First-principles data

Calculations on orthorhombic (NH4)2B4O7·H2O (Fdd2) with r2SCAN+rVV10 yield a magnetic moment of 0.00 μB/atom.
With HSEsol, we obtain for tetragonal MgAl2Te4 (I-4) a formation energy of -0.70 eV per atom.
Calculations on monoclinic LaOsO4 (P2/c) with r2SCAN yield a theoretical minimum vertical gap between the valence and conduction bands of 1.26 eV.
With r2SCAN+rVV10, we obtain for hexagonal cesium vanadium trichloride (P63/mmc) a magnetic moment of 0.00 μB/atom.
Calculations on orthorhombic CaHfF6 (Cmcm) with r2SCAN yield a density ρ of 3.25 g/cc and a cohesive energy per atom of 5.81 eV per atom.
With r2SCAN, we obtain for tetragonal LiGdCd2 (P4/mmm) a volume per atom of 24.2 Å³/atom.
With r2SCAN, we obtain for orthorhombic BiMgF7 (Imma) a ΔE for F2 release of 1.31 eV per molecule and a first-stage gravimetric F2 release capacity of 10.4 %.
Calculations on monoclinic KBaVS4 (P21/m) with PBE yield a formation energy of -1.40 eV per atom.
Calculations on TlAlTe2 (C2/m) with r2SCAN+rVV10 yield a density ρ of 6.15 g/cc, an energy above the convex hull of competing phases of 67 meV/atom and a cohesive energy per atom of 3.26 eV per atom.
With r2SCAN, we obtain for triclinic Y2Pt3Si (P-1) a formation energy of -1.27 eV per atom.
With r2SCAN+U, we obtain for Fe2VO5 (C2/c) a maximum altermagnetic splitting ΔE_max of 0.45 eV and an average altermagnetic spin splitting of 0.163 eV.
Calculations on Zr2HgC (P63/mmc) with r2SCAN yield a density ρ of 9.11 g/cc, a cohesive energy per atom of 5.57 eV per atom and a total DOS at the Fermi energy of 0.45 per eV per atom.
With r2SCAN+rVV10, we obtain for monoclinic Sb2SeS2 (C2) a volume per atom of 26.5 Å³/atom.
Calculations on rhombohedral barium silicofluoride (R-3m) with r2SCAN yield a magnetic moment of 0.00 μB/atom.
With r2SCAN+rVV10, we obtain for tetragonal CdFeS2 (I-42d) a magnetic moment of 0.00 μB/atom.
Calculations on trigonal NpOsPd (P3m1) with PBE yield a highest magnetic moment on any atom of 3.72 μ_B, a net magnetization of 0.80 T, an abs((N_↑ − N_↓)/(N_↑ + N_↓)) at EF of 74 % and an E(lowest non-FM order) − E(FM) of 49 meV per magnetic atom.